{"compound": "rhombohedral zinc indium aluminum oxide Zn3InAlO6", "space_group": "#160", "system": "temp. 300 K", "method": "DFT (r2SCAN)", "lattice heat conductivity [W/mK]": 26, "isotopically pure lattice thermal conductivity [W/mK]": 27, "polycrystalline lattice thermal conductivity (100 nm grain size) [W/mK]": 12, "lattice heat diffusivity [mm²/s]": 9.3, "C_V [MJ/(m³ K)]": 2.77, "heat-capacity-weighted anharmonic phonon linewidth as a percentage of frequency": 1.0}